First-principles data

Crystal  Symmetry  System  Method  Remark  Result
low-cristobalite SiO₂(101) carrying 4.9 surface-bound OCH₃ species per nm²  -  reaction OMe* + aniline → NHPh* + MeOH, 1.63 nm² periodic slab model  optB88-vdW//r2SCAN+rVV10  r2SCAN+rVV10 missed its lab check on barriers  activation barrier from the adsorbed state 1.98 eV; ΔETS (vs. separated reactants) 1.24 eV
a (110) superlattice of perovskite SrTiO3 and CaHfO3  -  1 and 1 cation planes in turn, stress-free, space group Ccc2, pseudocubic axes a ≤ b  PBEsol  the same calculation in PBEsol on the r2SCAN+rVV10 structure missed its lab check  electronic dielectric constant along a 4.99; ε∞ (E ∥ b) 4.99; optical permittivity ε∞ along c 4.73
wurtzite AlN co-doped with Zn (16.7% of cation sites) and Zr (16.7% of cation sites)  -  (0001) growth plane, +3% biaxial strain, disorder represented by a single quasi-random Al₃₂Zn₈Zr₈N₄₈ supercell  PBEsol  the same calculation in r2SCAN+rVV10 missed its lab check  electromechanical coupling coefficient k_t² 26.1 %
Ir(acac)3 adsorbed on Al/Ir-terminated IrAl(110)  -  acac: acetylacetonate  detailed balance with unit sticking on r2SCAN+rVV10//rev-vdW-DF2  the same calculation in rev-vdW-DF2 missed its lab check on binding energies  log10 of the thermal desorption rate constant k_des in s⁻¹ at 200 °C 5.2; log10 of the thermal desorption rate constant k_des in s⁻¹ at 300 °C 8.1; log10 of the thermal desorption rate constant k_des in s⁻¹ at 400 °C 10.1
WO₃ (tungsten trioxide)  P2₁/c, monoclinic  sodium interstitial  r2SCAN  -  distance between Na and its nearest neighbor O in the +1 charge state 2.30 Å
a-InGaZnO (In:Ga:Zn = 2:1:1)  -  In atom (neighbours O at 2.02, 2.07, 2.10 and 2.56 Å; nearest metal Zn at 2.97 Å; 1.99 Å from the defect) with the most spin in its sphere at an O vacancy (charge +1; the missing O was bonded to 3 In and 1 Zn; nearest metals Zn at 1.9 Å, In at 2.0 Å, In at 2.4 Å, In at 2.7 Å and Zn at 3.5 Å)  HSE06 on r2SCAN geometries  a learned potential made the glass; this form is never the stable one in HSE06  l = 0 component of the spin population in the atom's PAW augmentation sphere 0.083 electrons; p spin population ρp inside the atom's PAW sphere 0.079 electrons; d component of the site-projected spin magnetisation (PAW sphere) 0.008 electrons
*CH₂CHC(O)CCHC + *O → *CHCHC(O)CCHC + *OH on Mo(110)  -  -  harmonic transition-state theory on RPBE//rev-vdW-DF2  -  log10 of the forward rate constant in site⁻¹ s⁻¹ at 200 °C and unit coverages -1.5; log10 of the forward rate constant in site⁻¹ s⁻¹ at 300 °C and unit coverages 1.1; log10 of the forward rate constant in site⁻¹ s⁻¹ at 400 °C and unit coverages 2.9; log10(k_rev/s⁻¹) at 300 °C, per site at unit coverages 6.6
bare Si(100)-p(2×2) buckled-dimer surface  -  etch step (*Si)2(*SiF)SiF → (*Si)2SiF2 + *Si (F moving from its neighbour; once the site has reacted with 1 F2), in-plane supercell area: 1.18 nm2  HSE06-D3(BJ)//r2SCAN+rVV10  not checked against measurements  reaction energy 1.51 eV
Pt(MeCp)Me3 adsorbed on bare Si0.5Ge0.5(100), with buckled dimers (p(2×2))  -  coverage 0.82 per nm², reacted: split into PtC8H13 (on Ge and Si) and CH3 (on Si), 4 Pt-C bonds opened  HSE06-D3//r2SCAN+rVV10  the same calculation in r2SCAN+rVV10 missed its lab check; one random arrangement of the alloy; other products may be lower  adsorption energy of the reacted state relative to the gas-phase molecule (negative if exothermic) -3.04 eV
gaseous SiMe(OSiH3)⁺  -  doublet, cation of: methyl(siloxo)silicon  ωB97X-D3(BJ)  -  ZPE 1.808 eV
(0001) GaN capped with Al₂SiO₅  -  model's 9 O atoms bonded to two Al and one Ga in the amorphous Al2SiO5 in a stack  PBEsol on HSE06 geometries  atoms' shifts narrowly missed their lab check; one small model of the interface  average initial-state O 1s core-level shift relative to the mean binding energy inside the amorphous Al₂SiO₅ 0.19 eV; minimum initial-state ΔBE(O 1s) vs. mean line in the a-Al₂SiO₅ interior -0.36 eV; maximum initial-state O 1s binding energy minus the corresponding average inside the amorphous Al₂SiO₅ 0.49 eV
organosilicate glass (SiCOH) with two methyl groups to three Si (modelled as Si27C18O45H54)  -  reaction Si-O + H2 → Si-H + H-O of one molecule with one Si-O bond, at one 1.63 Å bond picked for a low product, with the attacked Si bonded to 3 O and 1 C, and the leaving O to 2 Si at an angle of 140° to the bond  r2SCAN on r2SCAN+rVV10 geometries  barely checked against measurements; the glass is a bond-switching model; probably about 0.2 eV too low, to judge by coupled cluster on molecules  reaction barrier measured from the free molecule and the empty glass 2.55 eV; activation energy relative to the molecule's lowest-energy state next to the bond 2.58 eV
TiSi₂ (titanium disilicide)  Fddd, orthorhombic  solute Fe atoms, rich conditions defined by equilibrium with the elemental solids or by vacancy formation energies falling to zero, other intermetallic or compound phases disregarded  PBEsol on r2SCAN geometries  not checked against measurements  equilibrium interstitial diffusion activation energy Q in the Ti-rich limit, measured from its lowest-energy site 2.19 eV; equilibrium interstitial diffusion activation energy Q in the Si-rich limit, measured from its lowest-energy site 3.54 eV
polar o-Hf₀.₅Zr₀.₅O₂ with 6.25% of the cations replaced by Sc and 1.56% of the O sites left vacant as compensation  -  ε = -3% (biaxial), (001) film, Hf₁₅Zr₁₅Sc₂O₆₃ SQS supercell, uniform P reversal, spacer and polar layers trading places  r2SCAN  not checked against measurements  polarization switching barrier 59.6 meV per formula unit; energy of the switched state referenced to the as-built state, dopants staying on the same sites 20.8 meV per formula unit; Psp (half the switching charge along c) 57.4 μC/cm2
an isolated pair of neutral Ar and Sn atoms  -  lowest electronic state found, the interaction energy over the bare nuclei's repulsion  scalar-relativistic r2SCAN  not checked against measurements  screening function at an interatomic distance of 1.2 Å 0.00663; screening function at an interatomic distance of 1.3 Å 0.00497; screening function at an interatomic distance of 1.4 Å 0.00368; screening function at an interatomic distance of 1.5 Å 0.00271; screening function at an interatomic distance of 1.6 Å 0.00198; screening function at an interatomic distance of 1.8 Å 0.00104
amorphous gallium zinc oxide (2:1 Ga:Zn) with one O replaced by N  -  in place of an O atom that had three Ga nearest neighbors at 1.84, 1.86 and 1.89 Å  HSE06  a learned potential made the glass; not checked against measurements, and a related check on crystals missed; a single hole may be bound too weakly; one site in one model  donor ionization energy (+/0) 1.48 eV; acceptor level (0/-) below Ec 1.11 eV; donor level (+/0) above Ev 1.35 eV; acceptor ionization energy (0/-) 1.72 eV
β-Si3N4  P63/m  B on Si's site next to C on Si's site, charge 0, C1 symmetry, local vibrational mode: the 3rd highest of 5, in a phonon gap  HSE06 at r2SCAN's lattice  its lab check passed, but had no case like this  harmonic frequency 831 cm-1
slab model of the orthorhombic Pca21 HfO₂ (111) surface (free-standing, 5 cation layers)  -  without surface passivation, polar axis along [001]  PBEsol on r2SCAN+rVV10 geometries  not checked against measurements; includes the effect of the field from its faces' net charge  surface excess energy per unit area relative to the parent crystal, averaged over both sides 1.422 J m-2; ΔE vs. bulk monoclinic (P21/c) 458.7 meV per cation
bare amorphous InGaZnO4  -  Zn atom (bonded to 2 C, and to O and Zn of the surface) of intact adsorbed ZnMe2, coverage 0.86 per nm²  r2SCAN ΔSCF on r2SCAN+rVV10 geometries  not checked against measurements; one small patch, and a learned potential made the glass; at best metastable, as a reacted form is lower  core-level Zn 2p3/2 binding-energy shift (relative to Zn bonded to 2 C in gaseous ZnMe2) -0.63 eV; initial-state part of the Zn 2p3/2 shift (relative to Zn bonded to 2 C in gaseous ZnMe2) 0.67 eV; final-state (screening) part of the Zn 2p3/2 shift (relative to Zn bonded to 2 C in gaseous ZnMe2) -1.30 eV
dissociation of adsorbed SiH₂SiH₂ into 2 adsorbed SiH₂ on the Si-terminated NbSi₂(101̄2) surface  -  -  harmonic transition-state theory on r2SCAN+rVV10//rev-vdW-DF2  the same calculation in rev-vdW-DF2 missed its lab check on barriers  log10(k_rev/s⁻¹) at 300 °C, per site at unit coverages 9.1
GaP (gallium phosphide)  -  boron atom occupying a gallium lattice site, charge state 0, 1×10²⁰ defects per cm³  r2SCAN + T-matrix and Boltzmann transport  this method missed its lab check  kL (T = 300 K, boundary scattering length 20 nm) 6.50 W/(m·K); kL (T = 300 K, boundary scattering length 100 nm) 15.2 W/(m·K); kL (T = 300 K, boundary scattering length 1000 nm) 34.9 W/(m·K)
aqueous-phase reaction of F⁻ with SiH₂(OH)-Si(OH)₃ (Si cluster model) that breaks the Si-Si bond  -  1 M etchant, 3 more waters treated explicitly, associative channel  DLPNO-CCSD(T)/CBS//B3LYP-D4 plus ωB97M-V/SMD solvation  this method missed its lab check  ΔGRC relative to isolated reactants (T = 25 °C) 11.8 kJ/mol; relative free energy ΔG of the adduct IM1 at 25 °C (separated reactants taken as zero) 25.7 kJ/mol; free energy of the second transition state (Si–Si bond breaking) with respect to the isolated reactants at 25 °C 78.0 kJ/mol; free energy of intermediate 2, with the bond cleaved and a new group on the centre, relative to the isolated reactants at 25 °C 69.7 kJ/mol; Gibbs energy ΔG of transition state 3 (involving 2 hydrogen transfers) at 25 °C referenced to the reactants at infinite separation 73.9 kJ/mol; ΔG(separated reactants → product complex) at 25 °C -107.1 kJ/mol
OH-terminated 4H-SiC(0001) (one OH per surface Si atom)  -  Al atom (bonded to 3 C, and to O of the surface) of intact adsorbed AlEt3, 1.02 nm⁻² coverage  r2SCAN+rVV10  an idealized termination  smallest bond length d(Al–C) 1.98 Å; length of the longest aluminum–carbon bond 2.00 Å; r(Al_ads–O_surf) 2.06 Å; vertical offset Δz from the highest non-H atom of the pre-adsorption surface 2.1 Å
an extra Al atom in amorphous Al2SiO5  -  charge +3, mean over cells  HSE06 on r2SCAN geometries  not checked against measurements; a learned potential made the glass; a lower path may be missing  migration barrier over 10 Å from the lowest-energy site 3.11 eV